Computed values

## [Hg(C2H3N3)2(H2O)3]²⁺(aq), distorted square pyramidal, singlet, ligand bound by 2 ring N, protonated at ring N ×2; ligand, in any protonation state: 1,2,4-triazole
ωB97M-V/SMD//B3LYP-D4 with no outer waters results
remark: a structure keeps a stray imaginary mode
intrinsic atomic orbital partial charge on mercury: 1.42 e
mean intrinsic atomic orbital charge per 1,2,4-triazole ligand: 0.27 e
average H2O ligand charge (IAO): 0.01 e
most positive IAO partial charge among the hydrogen atoms: 0.424 e